DFT results

According to HISS, oxygen vacancy in amorphous In–Zn–O (In:Zn = 2:1) (23 sites able to capture electrons sampled, EF − E_CBM = 0) (remark: a learned potential made the glass; not checked against measurements) has a fraction of sites with stable charge state +2 of 65 % and a fraction of sites with stable charge state 0 of 35 %.